Simulation summary

r²SCAN+rVV10 run on HgCl4 [I4/m, #87] finished: density = 4.42 g/cm³, energy above competing phases = 291 meV/atom, cohesive energy = 1.50 eV/atom
HSE run on Tl2TiF6 [Fm-3m, #225] finished: calculated band gap = 5.0 eV
r²SCAN+rVV10 run on Cs2PbCl2F2 [I4/mmm, #139] (remark: without LO-TO splitting) finished: highest zone-center phonon frequency = 193 cm-1
r²SCAN run on BaPd2H4 [I4/mmm, #139] finished: density = 5.38 g/cm³, cohesive energy = 3.14 eV/atom, states at Fermi level = 0.133 per eV per atom
r²SCAN run on CaTiN2 [P4/nmm, #129] finished: density = 3.58 g/cm³, energy above competing phases = -92 meV/atom, cohesive energy = 5.73 eV/atom
r²SCAN run on Ni2Zn3 [I4/mmm] finished: volume = 12 Å³/atom
r²SCAN+rVV10 run on HgReO4 [P-1, #2] finished: hole mass in the heaviest direction = 2.16 mₑ, holes' distance to the next band at their edge = 1.34 eV, electrons' least distance to the next band, among the states near their edge = 0.43 eV, holes' least distance to the next band, among the states near their edge = 1.20 eV, distance from the electrons' edge to the other spin's = 0.00 eV, distance from the holes' edge to the other spin's = 0.00 eV
r²SCAN+rVV10, from the optical spectrum run on Ca2Cu [Pnma, #62] finished: plasma energy of the free electrons = 3.45 eV
r²SCAN run on Li2TiWO6 [Pc] finished: density = 5.45 g/cm³, cohesive energy = 5.95 eV/atom
DD-r²SCANH with spin-orbit coupling run on Sr3Sc2O5I2 [I4/mmm, #139] finished: excess of the least direct gap over the band gap by DD-r2SCANH = 0.00 eV
r²SCAN run on SrCa2(O2)3 [C2, #5] finished: electronic permittivity = 3.11, lowest optical vibration = 89 cm⁻¹, highest vibration at Γ, with the longitudinal shift = 897 cm⁻¹, polar coupling factor 1/ε∞ − 1/ε0 = 0.201
HSE run on PbBiHg2F7 [P1, #1] finished: formation energy = -2.0 eV/atom
r²SCAN run on Cs2LaAcO4 [P-3m1, #164] finished: electronic permittivity by r2SCAN = 3.78
linear response in PBEsol run on BaSrGa4 [P6/mmm, #191] finished: electron-phonon coupling λ = 0.52
rev-vdW-DF2 run on LiOCN [R3m, #160] finished: volume = 11 Å³/atom
r²SCAN run on TbNi2CuSi6 [P4/nmm] finished: formation energy = -0.4 eV/atom